Li2Fe(SO4)2 (P21/c), (011) surface, on: cation, u: Fe 0.5; r2SCAN+U with 0.5 eV on Fe; ΔE_O* (metal/metalloid ion site): 2.34 eV